First-principles data

| Formula | Symmetry | Case | Functional | Result |
|---|---|---|---|---|
| triclinic Si6CSn4Ge | P1, #1 | - | PET-OMAD-S (machine-learned potential) | v_t (polycrystal) 2.838 km s⁻¹; Θ_D (elastic) 335.6 K |
| rhombohedral scandium yttrium gallium nitride (Sc2YGaN4) | R3m, #160 | on the lattice of Sc2InGaN4 | CAM-B3LYP | theoretical bandgap energy 4.7 eV |
| tetragonal ZnYSn2 intermetallic | P4/mmm, #123 | - | MACE-MPA-0 (machine-learned potential) | G_H 27.31 GPa; isotropic Young's modulus in the Voigt–Reuss–Hill (VRH) scheme 71.10 GPa; elastic constant C11 82.25 GPa; elastic constant C12 46.44 GPa; elastic constant C13 47.33 GPa; elastic constant C33 91.74 GPa |
| rhombohedral cadmium lead zinc selenide (Cd2Pb2ZnSe5) | R3m, #160 | - | r2SCAN | formation enthalpy -0.6 eV per atom |